Calculated properties

[HSEsol] FeCo4Pt6Ni [Pmm2]: N(E) within ~0.4 eV of EF = 0.379 states/eV per atom, spin polarization ratio near the Fermi energy = -39.56 %, maximum local spin moment = 3.552 μ_B
[rVV10] ZrSnPtSe3Te3 [Cm], +2.4% biaxial strain in the (100) plane: N(E) within ~0.4 eV of EF = 0.331 states/eV per atom, strain-induced change in total energy = 8.932 meV atom⁻¹, mean biaxial stress (tension positive) = 2.121 GPa
[LDA] Ti3Co3RuAl [C222_1]: N(E) within ~0.4 eV of EF = 0.940 states/eV per atom
[PBEsol] NpZn3 [Pm-3m] (remark: not the ground state): N(E) within ~0.4 eV of EF = 2.326 states/eV per atom, isotropic shear modulus μ (Hill approximation) = 21.40 GPa, Young's modulus E in the Hill approximation = 58.62 GPa, largest normal-mode wavenumber at the simulation cell's Brillouin-zone center = 158.8 1/cm, maximum local spin moment = 3.631 μ_B, Voigt-Reuss-Hill Poisson ratio ν_VRH = 0.370
[r2SCAN] Ti3NbN2 [Imma]: N(E) within ~0.4 eV of EF = 0.493 states/eV per atom
[HSE06+D3(BJ)] NbW3Se7Te [P3m1], -1.5% uniaxial strain along [1-100]: N(E) within ~0.4 eV of EF = 0.223 states/eV per atom, strain-induced change in total energy = 1.218 meV atom⁻¹, uniaxial stress σ (positive in tension) = -1.615 GPa
[v2-sregTM] NbWS2Se2 [Pm]: N(E) within ~0.4 eV of EF = 0.368 states/eV per atom
[HSE06] La4BiS7 [P-4m2], at 1 GPa: N(E) within ~0.4 eV of EF = 0.174 states/eV per atom
[LDA] Ta11W [Cmmm]: N(E) within ~0.4 eV of EF = 1.236 states/eV per atom
[optB88-vdW] Ti6PdSn [R-3]: N(E) within ~0.4 eV of EF = 1.267 states/eV per atom
[HSE06] Sc2Hf5ZrN8 [I4/mmm]: N(E) within ~0.4 eV of EF = 0.233 states/eV per atom
[LDA] Co2Rh4Ni5 [P-1]: N(E) within ~0.4 eV of EF = 1.556 states/eV per atom, spin polarization ratio near the Fermi energy = -17.82 %, maximum local spin moment = 1.591 μ_B
[MGGAC] SrCuTeO6 [P-31c]: N(E) within ~0.4 eV of EF = 0.490 states/eV per atom
[r2SCAN] PbSi4C7 [Amm2] (remark: doubtful): N(E) within ~0.4 eV of EF = 0.279 states/eV per atom
[SOGGA] Pt4Cu5Al3 [P3m1], on the lattice of Ag4Cu5Al3: N(E) within ~0.4 eV of EF = 0.355 states/eV per atom
[r2SCAN] CaCu2O3 [Pmmn], +1% biaxial strain in the (001) plane: N(E) within ~0.4 eV of EF = 0.283 states/eV per atom, strain-induced change in total energy = 1.535 meV atom⁻¹, mean biaxial stress (tension positive) = 1.954 GPa
[MS2] SrMg2Pt4Si4 [I-42m], at 5 GPa: N(E) within ~0.4 eV of EF = 0.274 states/eV per atom
[rMS-RPBEl] Ti6NbAl5 [Cmmm], +0.8% biaxial strain in the (010) plane: N(E) within ~0.4 eV of EF = 0.816 states/eV per atom
[SOGGA] Mn3B [I-42m]: N(E) within ~0.4 eV of EF = 1.165 states/eV per atom
[r2SCAN] NaLaNiCuAs2 [P-6m2], +0.8% biaxial strain in the (0001) plane: N(E) within ~0.4 eV of EF = 0.524 states/eV per atom, strain-induced change in total energy = 1.606 meV atom⁻¹, mean biaxial stress (tension positive) = 1.554 GPa
[PBEsol] HfTi4N [C2/c], +3.6% biaxial strain in the (010) plane: N(E) within ~0.4 eV of EF = 0.999 states/eV per atom, strain-induced change in total energy = 24.95 meV atom⁻¹, mean biaxial stress (tension positive) = 6.971 GPa
[PBEsol] Co5Al6 [Immm], +1.6% uniaxial strain along [100], other dimensions held: N(E) within ~0.4 eV of EF = 0.468 states/eV per atom, strain-induced change in total energy = 3.142 meV atom⁻¹, uniaxial stress σ (positive in tension) = 5.125 GPa
[r2SCAN] Fe9Al2Pt [P-3m1]: N(E) within ~0.4 eV of EF = 0.666 states/eV per atom, spin polarization ratio near the Fermi energy = -55.45 %, maximum local spin moment = 2.885 μ_B
[MS1] MnFe8Ni3 [Pmmm]: N(E) within ~0.4 eV of EF = 0.675 states/eV per atom, spin polarization ratio near the Fermi energy = -43.07 %, maximum local spin moment = 3.437 μ_B